Computed values

According to HSE06 (relaxed in HSE06), H_i in a-InGaZnO<sub>4</sub> (model 7 (168 atoms/cell)) (remark: a learned potential made the glass; not checked against measurements; the RPA puts such levels lower in energy) has a charge transition level ε(+1/-1) below the CBM using the lowest-energy site of each charge state (-1 state restricted to the hydride) of -0.81 eV and an energy separation E<sub>C</sub> − E<sub>T</sub> for the +1/-1 transition between the lowest-energy sites of the two charge states of -0.47 eV.